Computed values

r²SCAN gives a (112)-oriented surface of ZnPtCa (Pnma) an E_surf of 1.01 J m⁻².
r²SCAN gives a neutral silicon vacancy defect in alpha-AlLiSi2O6 a change in net magnetic moment per vacancy of 0.00 μ_B.
PBEsol gives SiO2: α-quartz with 2 C, 1 N and 1 H added, and 2 Si removed, structure da8709 an energy relative to the starting structure of -0.24 eV.
PBEsol gives HfO2: polar orthorhombic HfO2 with 1 F, 1 Si and 1 H added, and 1 Hf removed, in charge state +2, structure 0471e5 an energy relative to the starting structure of -0.72 eV.